Simulation summary

Compound  System  Theory  Remark  Shortest distance from the molecule's C to the surface's W [Å]  Height of the precursor's Mo above the undisturbed layer's top heavy atom [Å]  Net Bader charge of the adsorbed molecule [e]
bare W(110) surface  Mo(CO)6 adsorbed on a full inhibitor layer of trichloro(propyl)silane (bound by Si(nPr)Cl3 → SiC3H7* + 3 Cl*; 1.3 per nm²), surface cell area 1.48 nm²  r2SCAN+rVV10  the adsorbed molecule has taken so much charge that it has all but reacted; the inhibitors move aside, over an unknown barrier  2.10  -1.7  -3.69